Computed values

PbCaO2 [Pmma], (100) surface, 4.9 Å film / PBE / calculated Eg (direct) 2.059 eV
rock-salt InP [Fm-3m], (001) surface, 5.5 Å film / LDA / DOS within ~0.2 eV of EF 0.682 states/eV per atom
In₂GaAlO₆ [R3] / PBE+D3(BJ) / reciprocal of the direction-averaged inverse hole effective mass 1.689 mₑ / mixing energy relative to In₃AlO₆ and Ga₃AlO₆ in the R3 structure 7.519 meV per atom
zeta-Nb₄C₃ / r²SCAN / DOS within ~0.2 eV of EF 0.377 states/eV per atom
Sb₄As₃Br₃ [C2/m], two-dimensional (2D) nanosheet, thickness 1 layer / PBE+D3(BJ) / electron work function 4.9 eV
In₃TeSeS [Cm], two-dimensional (2D) nanosheet, 2 layers thick / PBE+D3(BJ) (remark: doubtful) / valence band maximum below the vacuum level 5.3 eV
magnesium telluride (MgTe), (11-20)-oriented film, slab thickness of about 9 Å / PBEsol / CBM depth below vacuum 3.3 eV
Pd3Ag [I4/mmm], (100) surface, 3.9 Å film / PBE (remark: doubtful: it includes the strain energy of another functional's geometry) / surface energy per unit area 1.4 J/m²
rock-salt BaS [Fm-3m], Br substituting for S, 1 in 16 / PBE (remark: doubtful: it includes the strain energy of another functional's geometry) / substitution energy 0.8 eV
GeSi₇ [R3], antimony at the germanium position, 1-in-4 replacement / revPBE (remark: doubtful) / DOS within ~0.4 eV of EF 0.184 states/eV per atom
delafossite PdCoO2 [R-3m], (11-20) surface, 8.4 Å film / LDA / surface energy per unit area 2.0 J/m²
NbWSSe₃ [P3m1], neutral tungsten-on-selenium antisite (site 2 of 3), pure-element reservoirs, 24-atom supercell / rev-vdW-DF2 / defect formation energy 4.5 eV
t-zirconium oxide, (100) face, 3.6 Å thick film / PBE0@PBE / calculated Eg (direct) 6.231 eV; vs measured: ZrO2 (tetragonal, P42/nmc): smallest direct gap = 5.87 eV (film, nanostructure, 5 nm layers in Al2O3 nanolaminate, Al2O3 absorption subtracted, optical transmission and reflection)
Ba₂SrCo₃O₆ [C2] / r²SCAN (remark: doubtful: it includes the strain energy of another functional's geometry) / formation energy from the elements -1.9 eV/atom
TaWS₃Te [P3m1], neutral tungsten-on-sulfur antisite (site 2 of 3), pure-element reservoirs, 24-atom supercell / optB88-vdW / defect formation energy 4.5 eV
TiMoC [P3m1] / r²SCAN / DOS within ~0.4 eV of EF 0.513 states/eV per atom
Si₄C₃Ge [Amm2], neutral copper at an interstitial site, pure-element reservoirs, 32-atom supercell / optB86b-vdW (remark: doubtful: it includes the strain energy of another functional's geometry) / defect formation energy 2.8 eV
wurtzite indium(III) nitride, (11-20) face, 7.1 Å thick film / PBE / valence band maximum below the vacuum level 5.4 eV
TaW₂MoS₈ [P-6m2], nitrogen at the sulfur position (site 4 of 4), 1-in-24 replacement / PET-OMAD-S (machine-learned potential) (remark: doubtful: it includes the strain energy of another functional's geometry) / substitution energy 0.9 eV
Hf2ZrSe3Te3, As substituting for Te (site 1 of 3) in a sheet, 11.1% As / r²SCAN / electron work function 5.3 eV
In₂Ga₄P₃As₃ [P1] / r²SCAN / elastic Debye temperature θD 345.7 K
CuPt-ordered InAlP₂ [R3m], zinc at the indium position, 1-in-7 replacement / PBE / substitution energy 0.5 eV
Zn₃SSe₂ [P3m1], (11-20) face, 8.0 Å thick film / HSE06@PBE / valence band maximum below the vacuum level 6.6 eV
diamond cubic silicon [Fd-3m], (110) face, 17.4 Å layer with hydrogen surface passivation / PBE / valence band maximum below the vacuum level 4.6 eV
NiAl2 [P-3m1], (11-20) surface, 7.0 Å film / LDA (VWN) (remark: doubtful: it includes the strain energy of another functional's geometry) / surface energy per unit area 1.6 J/m²
RhCoAl₂ [P4/mmm], (110) face, 6.2 Å thick film / PBE / surface energy per unit area 2.0 J/m²
Al₃B₅N₈ [Cm] / r²SCAN / length of lattice vector a 18.21 Å / cell length b 2.768 Å / lattice parameter c 4.818 Å
HfSnO₄ [Cmmm], (100) face, 13.4 Å thick film / LDA / average distance from each atom to its closest neighbor 2.009 Å / slab thickness d between the centres of the outermost atoms 12.84 Å / minimum atomic pair distance r_min 1.943 Å
Ca₄SeO₃ [Pm-3m] / PBEsol / transverse wave speed cT in a polycrystalline solid 4.071 km s⁻¹ / elastic Debye temperature θD 519.8 K
silver monoxide (AgO) [I4₁/a], (001) face, 4.6 Å thick film / PBE / electron work function 5.4 eV
3C-gallium(III) phosphide / HSE06@PBE / calculated electronic band gap 2.3 eV; vs measured: band gap = 2.25 eV (zincblende, indirect)
CuAu-I InAlAs₂, lead at the aluminum position, doped at 1 in 8, biaxially strained by +3% in the (001) plane / LDA (remark: doubtful: it includes the strain energy of another functional's geometry) / substitution energy 1.4 eV